First-principles data

[r2SCAN+rVV10] CuMg24Zn7Te32 (P-42m, tetragonal): theoretical energy gap = 0.1 eV
[HSE06] Sc2GaP (Cmcm, orthorhombic): theoretical energy gap = 0.0 eV
[G0W0 with spin-orbit coupling] HgZn7P8Se8S16 (C2, monoclinic): theoretical energy gap = 2.7 eV
[HSE06 with spin-orbit coupling] MgNi2Bi4 (Cmcm): theoretical energy gap = 0.0 eV
[HSE06] Ag2ZnSiO4 (Pc): theoretical energy gap = 2.2 eV
[r2SCAN+rVV10] Ag2CdSiTe4 (I-42m, tetragonal): theoretical energy gap = 0.6 eV
[an optimally tuned hybrid with spin-orbit coupling] Cu2ZnIn2S5 (Cm, monoclinic): theoretical energy gap = 1.4 eV
[HSE06] Nd2CuTe4 (P21) (remark: 4f levels left out): theoretical energy gap = 0.0 eV
[r2SCAN+U] Cu23MnO24 (P-1, triclinic): theoretical energy gap = 0.5 eV
[HSE06] Bi6WO12 (R-3, rhombohedral): theoretical energy gap = 3.3 eV
[HSE06] Mg2Ga2Se5 (P-3m1, trigonal): theoretical energy gap = 1.3 eV
[DD-r2SCANH with spin-orbit coupling] LiGaSnSe4 (I-4, tetragonal): theoretical energy gap = 2.9 eV